Simulation summary

Formula	System	Method	Remark	Result
gaseous ZrF4(NH3)⁻	doublet, anion of: amminetetrafluorozirconium	ωB97X-D3(BJ)	the ion is at best metastable	shortest central atom–ligand distance d(Zr–F) 1.981 Å; longest centre–ligand distance r_max(Zr–F) 2.027 Å; interatomic distance d(Zr-N) 2.443 Å; smallest F–Zr–F valence angle 94 degrees; θ_max(F–Zr–F) 160 degrees; minimum F-Zr-N angle 73 degrees
gaseous ZrF4(py)	py: pyridine	PBE0-D3(BJ)	-	closest Zr-F separation between the central atom and its ligands 1.907 Å; longest center-to-ligand Zr-F distance 1.919 Å; Zr-N bond length (central atom to ligand) 2.445 Å; IAO charge on the central Zr 1.92 e; net Bader charge on the Zr center 2.79 e
gaseous ZrF4⁺	doublet, cation of: zirconium tetrafluoride	ωB97X-D3(BJ)	-	shortest central atom–ligand distance d(Zr–F) 1.842 Å; longest centre–ligand distance r_max(Zr–F) 2.021 Å; smallest F–Zr–F valence angle 59 degrees; θ_max(F–Zr–F) 118 degrees
gaseous ZrF4(AsH3)	-	PBE0-D3(BJ)	-	closest Zr-F separation between the central atom and its ligands 1.895 Å; longest center-to-ligand Zr-F distance 1.905 Å; Zr-As bond length (central atom to ligand) 3.117 Å; IAO charge on the central Zr 1.89 e; net Bader charge on the Zr center 2.76 e
gaseous ZrF4(OH2)	name: aquatetrafluorozirconium	ωB97X-D3(BJ)	-	shortest central atom–ligand distance d(Zr–F) 1.906 Å; longest centre–ligand distance r_max(Zr–F) 1.927 Å; interatomic distance d(Zr-O) 2.390 Å; smallest F–Zr–F valence angle 100 degrees; θ_max(F–Zr–F) 120 degrees; minimum F-Zr-O angle 76 degrees